Q: What does a model fitted to full electron-phonon transport (PBEsol, on bands fitted to HSE06's, with spin-orbit coupling) give for tetragonal Cd3ZnTe4 [I-42m]?
A: The maximum p-type power factor (direction-averaged, from a model fitted to full matrix elements) is 17 μW/(cm K²) and the maximum n-type power factor (direction-averaged, from a model fitted to full matrix elements) is 9.9 μW/(cm K²).

Task: estimate the a model fitted to full electron-phonon transport (PBEsol, on bands fitted to HSE06's, with spin-orbit coupling) result for hexagonal WMoSe4 [P-6m2] (carriers: holes).
Answer: maximum p-type power factor (direction-averaged, from a model fitted to full matrix elements) 68 μW/(cm K²)

Task: estimate the a model fitted to full electron-phonon transport (PBEsol, on bands fitted to HSE06's, with spin-orbit coupling) result for cubic InAl3Sb4 [P-43m].
Answer: maximum p-type power factor (direction-averaged, from a model fitted to full matrix elements) 24 μW/(cm K²)

Task: estimate the a model fitted to full electron-phonon transport (PBEsol, on bands fitted to HSE06's, with spin-orbit coupling) result for tetragonal CuAu2TaTe4 [P-42m] (carriers: holes).
Answer: maximum p-type power factor (direction-averaged, from a model fitted to full matrix elements) 29 μW/(cm K²)

Task: estimate the a model fitted to full electron-phonon transport (PBEsol, on bands fitted to HSE06's, with spin-orbit coupling) result for half-Heusler ZrNiGe (carriers: holes).
Answer: maximum p-type power factor (direction-averaged, from a model fitted to full matrix elements) 40 μW/(cm K²)

Q: What does a model fitted to full electron-phonon transport (PBEsol, on bands fitted to HSE06's, with spin-orbit coupling) give for hexagonal WMoTe4 [P-6m2] (carriers: holes)?
A: The maximum p-type power factor (direction-averaged, from a model fitted to full matrix elements) is 46 μW/(cm K²).

Q: What does a model fitted to full electron-phonon transport (PBEsol, on bands fitted to HSE06's, with spin-orbit coupling) give for trigonal WMo2Se2S4 [P3m1] (carriers: holes)?
A: The maximum p-type power factor (direction-averaged, from a model fitted to full matrix elements) is 55 μW/(cm K²).

Task: estimate the a model fitted to full electron-phonon transport (PBEsol, on bands fitted to HSE06's, with spin-orbit coupling) result for half-Heusler ZrPdGe [F-43m] (carriers: holes).
Answer: maximum p-type power factor (direction-averaged, from a model fitted to full matrix elements) 31 μW/(cm K²)

Q: What does a model fitted to full electron-phonon transport (PBEsol, on bands fitted to HSE06's, with spin-orbit coupling) give for cubic PtSnS [P2_13] (carriers: both)?
A: The maximum p-type power factor (direction-averaged, from a model fitted to full matrix elements) is 53 μW/(cm K²).

Task: estimate the a model fitted to full electron-phonon transport (PBEsol, on bands fitted to HSE06's, with spin-orbit coupling) result for orthorhombic CdBe3Se4 [Pmn2_1] (carriers: holes).
Answer: maximum p-type power factor (direction-averaged, from a model fitted to full matrix elements) 7.3 μW/(cm K²)

Q: What does a model fitted to full electron-phonon transport (PBEsol, on bands fitted to HSE06's, with spin-orbit coupling) give for orthorhombic InGa4AlN6 [Pmm2] (carriers: holes)?
A: The maximum p-type power factor (direction-averaged, from a model fitted to full matrix elements) is 15 μW/(cm K²).

Task: estimate the a model fitted to full electron-phonon transport (PBEsol, on bands fitted to HSE06's, with spin-orbit coupling) result for trigonal Y2TeS2 [P-3m1] (carriers: holes).
Answer: maximum p-type power factor (direction-averaged, from a model fitted to full matrix elements) 2.8 μW/(cm K²)

Task: estimate the a model fitted to full electron-phonon transport (PBEsol, on bands fitted to HSE06's, with spin-orbit coupling) result for tetragonal AgMgBeAlTe4 [I-4] (carriers: holes).
Answer: maximum p-type power factor (direction-averaged, from a model fitted to full matrix elements) 12 μW/(cm K²)